{"compound": "KBaInWO6", "space_group": "F-43m", "method": "r2SCAN", "density [g/cm³]": 6.95, "energy above competing phases [meV/atom]": 2, "cohesive energy [eV/atom]": 5.49}